Simulation summary

LAK on r²SCAN geometries gives an In atom (bonded to 6 O; 3.89 Å from the defect) at an O vacancy (charge 0; the missing O was bonded to 2 In and 1 Ga; nearest metals In at 1.7 Å, In at 2.1 Å, Ga at 2.4 Å, Ga at 3.1 Å and Ga at 3.4 Å) in amorphous InGaZnO4 (cooled at 270 K/ps) (remark: such values missed their lab check, which had only other elements; a learned potential made the glass; the structure isn't a minimum in HSE06) a quadrupole coupling C_Q of ¹¹⁵In of -207 MHz.